DFT results

- Ga dangling bond back-bonded to three N atoms near the interface of SiO2 on the polar faces of GaN, 0.7 Å into the GaN from interface 1, the Ga face, (0001), of GaN against SiO2, total charge 0, reaction: Ga• + NH3 → Ga-NH2 + H: r2SCAN+rVV10 (remark: one path at one site in one model; the released atom ends up bonded, not free; only one step of a longer route, starting from an intermediate; not checked against measurements) initial-state energy, E_IS, with the lone neutral dangling bond and NH3 in the gas phase as the energy zero -1.67 eV, relative energy of the transition state (zero: separated neutral dangling bond and NH3 gas molecule) -0.27 eV, energy change from the isolated neutral dangling bond and gaseous NH3 to the final state -0.59 eV
- a Ga dangling bond (backed by two As and one O) near the interface of Al2O3 on cation-terminated In0.5Ga0.5As(001), 0.5 Å into the In0.5Ga0.5As from interface 1, the upper cation-terminated (001) face of In0.5Ga0.5As against Al2O3, total charge 0, reaction: among the atoms of Ga• + NH3, a step that breaks N-H and forms Ga-H and Al-O: LC-ωPBE (remark: one path at one site in one model; an end point may not be fully relaxed; not checked against measurements) initial-state energy, E_IS, with the lone neutral dangling bond and NH3 in the gas phase as the energy zero -0.38 eV